Simulation summary

When wurtzite ZnSe (P63mc) (at 2 GPa) is calculated with PBE, the orientationally averaged effective hole mass (harmonic average) is 0.277 m_e. When ZnSe (zincblende, F-43m) at ambient pressure is measured, the hole mass is 0.6 m_e (300 K). We ran PBEsol on Hg2InVAs4 (I-4) (on the lattice of Cd2InVAs4) and found that its density of states within about 0.2 eV of the Fermi energy is 0.285 states/eV per atom.